Simulation summary

When Pb3ZrTi2O9 (Cmm2) is calculated with MACE-MPA-0 (machine-learned potential), the bulk modulus B0 is 68 GPa.
When Sn2Cu3Ni3 (Pm) (+2% uniaxial strain parallel to [100]) is calculated with PBEsol+SOC, the DOS within ~0.2 eV of EF is 0.508 states/eV per atom.
We ran rigid-ion Morse (force field) on ZrGeSiO6 (P2) and found that its lowest q = 0 optical phonon frequency ν_opt (minus sign if imaginary) is -38.95 1/cm.
We ran PBE on hcp Ni (P63/mmc) (-1.5% isotropic strain within the (0001) plane) and found that its calculated Eg is 0.00 eV. Experimentally, unstrained Ni (phase not stated) has a band gap of 0 eV (a metal, no gap).
When cubic ZnTe (+2% isotropic strain within the (001) plane) is calculated with bond-order (force field), the energy difference ΔE with respect to the unstrained lattice is 4.162 meV atom⁻¹ and the mean in-plane stress σ∥ (positive = tensile) is 1.157 GPa.
When Al (Fm-3m) is calculated with PBE, the total density of states (TDOS) at EF is 0.418 states/eV per atom and the Fermi-surface average of vF is 14.35 10⁵ m/s.
When ordered In0.4Ga0.6As (I-4m2) (+2.25% uniaxial deformation along [110], cell otherwise fixed) is calculated with PBEsol, the calculated Eg is 0.00 eV. Experiment gives In0.4Ga0.6As (alloy, F-43m) a band gap of 0.9 eV (polycrystal, direct, n-type, extrapolated to 0 K, optical absorption).
When Sb2FeGaO6 (R3) is calculated with PBE, the atomic volume is 13.4 Å³/atom.
We ran PET-OMAD-S (machine-learned potential) on TaTiC2 (R-3m) (+2.4% uniaxial strain along [1-100], other dimensions held) and found that its energy difference ΔE with respect to the unstrained lattice is 8.245 meV atom⁻¹ and its uniaxial tensile stress (negative in compression) is 10.46 GPa.
When ordered ZnSe0.5S0.5 (P-4m2) (-1% isotropic strain within the (001) plane) is calculated with HSE06, the calculated minimum vertical band gap is 2.497 eV.
When ordered Ga0.5Al0.5As (P3m1) (P3m1 atomic arrangement with 33% mixed pairs) is calculated with PBEsol, the unit-cell parameter a is 4.010 Å, the c is 19.81 Å, the ρ is 4.452 g cm⁻³ and the average nearest-neighbour interatomic distance is 2.460 Å.
When Fe4C (P-43m) is calculated with PBE, the ΔHf is 0.51 eV atom⁻¹.